Calculated properties

r²SCAN with semicore states predicts that an In atom (bonded to 5 O at 2.04 to 2.34 Å) in low-density a-InGaZnO4 model with ρ = 5.53 g·cm⁻³ (defect-free, melt-quenched sample 2) (remark: such values missed their lab check, which had only other elements; a learned potential made the glass; the sign means little, as η is near 1) has an indium-115 quadrupolar coupling C_Q of 292 MHz.
r²SCAN-D4//ωB97X-D3(BJ) gives the gas-phase dissociative electron attachment e⁻ + iPrOH → CH3CHOH + CH3⁻ (parent molecule: isopropanol) (remark: not checked against measurements) a thermochemical threshold at 0 K of 3.40 eV.
DFT-PBEsol gives antipolar Pbca ZrO2 doped with 6.25 cat.% Si that successively fills adjacent cation planes perpendicular to the b axis of the polar phase (Zr30Si2O64 cell at its equilibrium lattice parameters) (remark: not checked against measurements) a pseudocubic lattice parameter, shortest axis of 5.009 angstrom, an intermediate axis length of the pseudocubic unit cell of 5.065 angstrom and a pseudocubic long-axis length of 5.211 angstrom.
r²SCAN + T-matrix and Boltzmann transport predicts that an O_N center in beta-silicon nitride (N position 2c on the triad axis, defect charge +1, n_defect = 1 × 10²⁰ cm⁻³, carrier–phonon scattering omitted, orientation-averaged) (remark: this method missed its lab check on dopants that give free carriers; this method makes the pure crystal's conductivity far too high) has a lattice thermal conductivity at 300 K with defect scattering from the mass difference only of 203 W/(m K).
r²SCAN+rVV10 gives a surface O atom (bonded to 3 Al; 2.1 Å below the surface's top heavy atom; one of 7 alike) of amorphous Al2O3 with 7.2 F atoms/nm² (remark: one small patch, and a learned potential made the glass; the surface is metastable, as it has a lower form) a length of the shortest oxygen–aluminum bond of 1.82 angstrom and a d_max(O–Al) of 1.89 angstrom.
B3LYP-D4/C-PCM with no outer waters gives aqueous [Si(OH)3(H2O)2]⁺ (trigonal bipyramidal, singlet) a silicon–hydroxide bond length of 1.637 angstrom, a d_min(Si–OH2) of 1.889 angstrom and a length of the longest silicon–water bond of 1.928 angstrom.
DFT (LDA) gives monoclinic P21/c HfO2 with 3.12% cation-site Sr doping and 1.56% of O sites vacant for charge compensation (polar-phase (001) in-plane lattice, ε∥ = -2%, this phase in its lowest-energy epitaxial orientation, single quasirandom Hf31SrO63 supercell) (remark: not checked against measurements) a pseudocubic lattice parameter, shortest axis of 4.882 angstrom, an intermediate axis length of the pseudocubic unit cell of 5.089 angstrom and a pseudocubic long-axis length of 5.303 angstrom.
harmonic transition-state theory on optB88-vdW//rev-vdW-DF2 gives the reaction CH2OH* → CHOH* + H* on Al/Ni-terminated NiAl(110) (remark: the same calculation in rev-vdW-DF2 missed its lab check on barriers) a base-10 logarithm of the forward reaction rate constant in s⁻¹ at 200 °C of 5.2, a base-10 logarithm of the forward reaction rate constant in s⁻¹ at 300 °C of 6.5, a base-10 logarithm of the forward reaction rate constant in s⁻¹ at 400 °C of 7.5 and a log10 of the reverse rate constant in s⁻¹ at 300 °C, per site at unit coverages of 8.8.
B3LYP-D4/C-PCM predicts that the second transition state in the aqueous cleavage of the Si-O bond of SiH-O at a corner of the cage Si4O6, whose other corners bear H (a cluster model of hydrogen silsesquioxane) by F⁻ (3 further explicit waters, etchant at 1 mol/L, associative path; at this point: Si-O breaks) has a length of the Si–O bond to the leaving group of 2.232 angstrom and a magnitude of the imaginary frequency ν‡ of 148 cm⁻¹.
scalar-relativistic MP2 predicts that the Mg–La pair (neutral atoms, isolated) (ΔE = E_pair − ΣE_atom, lowest electronic state identified) (remark: not checked against measurements) has a pair interaction energy at an interatomic distance of 0.25 Å of 7194.0 eV, a pair interaction energy at an interatomic distance of 0.3 Å of 4785.7 eV, a pair interaction energy at an interatomic distance of 0.35 Å of 3289.3 eV, a pair interaction energy at an interatomic distance of 0.4 Å of 2307.6 eV, a pair interaction energy at an interatomic distance of 0.45 Å of 1664.9 eV and a pair interaction energy at an interatomic distance of 0.5 Å of 1238.0 eV.
rev-vdW-DF2 gives the surface reaction CH3CH(a) → CH3(a) + CH(a) over Ni-terminated Ni2Si(100) (δ phase, axes b < a < c) (remark: this method missed its lab check) an activation energy from the adsorbed reactant of 1.22 eV.
r²SCAN with a full core hole gives an O atom (neighbours Zn at 1.94 Å (which has 4 O), Zn at 1.94 Å (4 O), Zn at 2.00 Å (4 O), In at 2.25 Å (5 O)) in amorphous In-Ga-Zn oxide (In:Ga:Zn = 1:1:2) (defect-free, quenched sample 1, 1 eV broadening, energy scale calibrated to ZnO's measured peak) (remark: such values missed their lab check; a learned potential made the glass) an oxygen K-edge photoabsorption onset (defined by σ reaching 0.25 Mb) of 531.91 eV, a center of gravity of the O K-edge absorption from 528 to 548 eV of 538.77 eV, an O K-edge XANES peak energy (peak 1 of 3) of 534.2 eV, an energy of the 2nd of 3 peaks in the O K-edge XANES of 538.4 eV and an oxygen K-edge NEXAFS peak position (3rd peak out of 3) of 544.6 eV.
DFT-PBEsol gives Ag at the Σ13 (510)[001] symmetric tilt grain boundary in fcc Cu (1.02 solute atoms per nm²) (remark: the same calculation in r2SCAN missed its lab check) an energy change on moving the solute from its most stable bulk Cu site to the most stable segregation site (negative if bound) of -0.86 eV.
harmonic transition-state theory on RPBE//rev-vdW-DF2 gives the elementary step SiHCH2CHCH2* + * → SiCH2CHCH2* + H* on CoSi2(111) with Si termination a base-10 logarithm of the forward reaction rate constant in s⁻¹ at 200 °C of 6.7, a base-10 logarithm of the forward reaction rate constant in s⁻¹ at 300 °C of 8.0, a base-10 logarithm of the forward reaction rate constant in s⁻¹ at 400 °C of 8.9 and a log10 of the reverse rate constant in s⁻¹ at 300 °C, per site at unit coverages of 1.7.
ωB97M-V//ωB97X-D3(BJ) gives the gas-phase dissociation SiMe2(NMe2) → SiMe2 + NMe2 (remark: not checked against measurements) a bond dissociation energy at 0 K of 2.77 eV.
HSE06 on r²SCAN geometries predicts that a Ga atom (bonded to 4 O; 3.86 Å from the defect) at an O vacancy holding one H (charge -1; as H on metal; the missing O was bonded to 3 In and 1 Ga; nearest metals In at 2.0 Å, Ga at 2.1 Å, In at 2.2 Å, In at 2.4 Å and Ga at 3.2 Å) in amorphous In-Ga oxide (In:Ga = 1:1) (remark: such values missed their lab check; a learned potential made the glass; it may ionize in a larger cell; metals trap two of the electrons, and in HSE06 such forms are almost never as stable as charge +1) has a gallium-71 quadrupolar coupling C_Q of 6.3 MHz.
r²SCAN on r²SCAN+rVV10 geometries gives a C atom (bonded to 3 H and As; one of 3 alike) of gaseous trimethylarsine (AsMe3) (isolated molecule) an initial-state Bader charge of C (no core hole) of -0.31 e and a Bader charge on C in the core-hole state, including the charge of the hole of -1.16 e.
r²SCAN+rVV10 gives In_6 cluster on monolayer WSe2 (no reaction with the surface) (remark: this method missed its lab check) an energy of the heaped or upright form less the flat-lying form of -0.12 eV.
r²SCAN on HSE06 geometries predicts that interstitial Co in monoclinic HfO2 [P21/c] (charge +1, spin 1, about Ci symmetry, nucleus: Co with 4 O at 2.00 to 2.04 Å and 2 Hf at 2.48 Å, part of the defect and with the most spin) has a local spin population from Voronoi analysis of 1.873 electrons.
optB88-vdW//rev-vdW-DF2 gives adsorbed C2H4 on Ir(111) (remark: the same calculation in rev-vdW-DF2 missed its lab check) an adsorption energy (negative values indicate binding) of -1.35 eV and a formation energy ΔEf with respect to gaseous CH4 and H2 of 0.97 eV.
BEEF-vdW on rescaled rev-vdW-DF2 geometries gives the (112) slab of tetragonal MoSi2 with one Sn atom substituted at the Mo site 3.1 Å below its Si-terminated surface (remark: the same calculation in rev-vdW-DF2 missed its lab check on pure metals; metastable, as a structure with a displaced host atom lies lower) an impurity formation energy E_form for Sn in place of Mo, relative to the elemental solids α-Sn and Mo of 4.35 eV and an energy change on moving the impurity to this site from an equivalent site 5.0 Å below the surface of -0.73 eV.
LDA on r²SCAN+rVV10 geometries gives a shorted metal-ferroelectric-metal structure of Pca2_1 Hf0.5Zr0.5O2(001) with Mo(110) as top and bottom electrodes (8 cation layers, chemically ordered alloy, body-centered cubic Mo strained into lattice match with the film, sharp-interface monodomain model, P relative to Fm-3m fluorite, top-interface F excess of 1/2 per terminating cation, polarized from bottom to top) (remark: not checked against measurements) a Φn(top interface) − Φn(stoichiometric top interface) of 0.33 eV.
DFT-PBEsol predicts that (Al, Nb) co-doped monoclinic HfO2 (P21/c) with 6.25% Al and 6.25% Nb on the cation sites (σ = 0, single SQS configuration, Hf28Al2Nb2O64) has a mean static dielectric constant at fixed strain of 19.3, a lowest principal low-frequency permittivity at constant strain, electronic plus ionic of 15.9, a middle eigenvalue of the static dielectric tensor at fixed strain of 20.1 and a largest principal static relative permittivity ε^S of 21.9.
r²SCAN+rVV10 predicts that wurtzite ZnO alloyed with Mg at 50% of the cation sites ((0001) layer biaxially strained by -2%, one Zn24Mg24O48 quasirandom cell, no configurational averaging) has a mean Born effective charge of zinc at right angles to the c axis of 1.95 e, a mean Z*zz of Zn (z ∥ c) of 2.04 e, a mean Born effective charge of magnesium at right angles to the c axis of 1.87 e, a mean Z*zz of Mg (z ∥ c) of 1.93 e, a mean Born effective charge of oxygen at right angles to the c axis of -1.91 e and a mean Z*zz of O (z ∥ c) of -1.98 e.